Crystal & Symmetry & Functional & Result \\
\hline
Al2PN & P-4m2 & PBE & shear modulus (VRH average) 61.56 GPa; E_VRH 156.1 GPa; ν_H 0.268; aggregate compressional wave velocity V_P 8.496 km s⁻¹; transverse acoustic velocity v_T in polycrystalline form 4.783 km s⁻¹; Debye temperature from elastic wave velocities 638.7 K \\
CsRbSnCl6 & F-43m & PBE & shear modulus (VRH average) 4.57 GPa; E_VRH 11.73 GPa; largest normal-mode wavenumber at the simulation cell's Brillouin-zone center 285.7 cm⁻¹; formation energy referenced to the Fm-3m phases of Cs2SnCl6 and Rb2SnCl6 1.853 meV/atom; ν_H 0.283; aggregate compressional wave velocity V_P 2.219 km s⁻¹ \\